According to GGA-PBE, a sheet of WSeTe (remark: doubtful) has an electron affinity of 3.93 eV.
According to GGA-PBEsol, a two-dimensional crystal of Sn2SO (remark: doubtful) has an electron affinity of 3.66 eV.
According to SCAN, a two-dimensional crystal of MoTe2 (molybdenum telluride) has an electron affinity of 3.74 eV.
According to HSE06@PBE, a two-dimensional crystal of GeSb2Se2Te2 (remark: doubtful) has an electron affinity of 5.09 eV.
According to PBE0@PBE, a two-dimensional crystal of InTe (indium telluride) has an electron affinity of 3.08 eV.
According to GGA-PBEsol, a two-dimensional crystal of InSe (indium selenide) (-0.75% biaxial strain in its plane) has an electron affinity of 4.27 eV.
At the PBEsol0 level, a two-dimensional crystal of BN shows an electron affinity of 0.65 eV.
At the GGA-PBEsol level, a two-dimensional crystal of GeSe shows an electron affinity of 3.44 eV.
According to HSE06, a two-dimensional crystal of In3GaTe2Se2 (remark: doubtful) has an electron affinity of 4.01 eV.
At the GGA-PBEsol level, a sheet of ScTeCl (-2% uniaxial strain along a shortest lattice vector) shows an electron affinity of 4.96 eV.
At the PBEsol+D3(BJ) level, a two-dimensional crystal of InS (indium sulfide) (+1.6% uniaxial strain in its plane, at right angles to a shortest lattice vector, other dimensions held) shows an electron affinity of 4.71 eV.
At the r²SCAN level, a two-dimensional crystal of BiSbSeTe2 (remark: doubtful) shows an electron affinity of 4.26 eV.